Task: estimate the r2SCAN+rVV10 result for the reaction Si-C + NH3 → Si-NH2 + H-C of one molecule with one Si-C bond in hybrid organosilica glass (SiCOH) with CH2 substituted for one in four bridging oxygens (simulation cell Si32C16O48H32) (for one 1.88 Å Si–C bond selected for low transition-state energy, attacked Si coordinated by 1 O and 3 C, leaving C by 2 H and 2 Si, at 103°, 112° and 120° to the breaking bond) (remark: not checked against measurements; the glass is a bond-switching model).
Answer: relative energy ΔE of the reactant complex (free gas + empty glass = 0) 0.80 eV

Q: What does rev-vdW-DF2 on r2SCAN+rVV10 geometries give for the reaction Se-Se + HF → Se-F + H-Se of one molecule with one Se-Se bond in a-GeSe2 (at one 2.36 Å bond picked as typical, with the attacked Se bonded to 1 Se and 1 Ge, and the leaving Se to 1 Ge and 1 Se at an angle of 98° to the bond) (remark: not checked against measurements; a learned potential made the glass)?
A: The relative energy ΔE of the reactant complex (free gas + empty glass = 0) is -0.35 eV.